DFT (PBEsol) run on In2Ga2Al3P7 (R3m) finished: formation energy = -0.39 eV/atom
r2SCAN meta-GGA run on BeMg3Se2Te2 (Pmm2) finished: formation energy = -1.05 eV/atom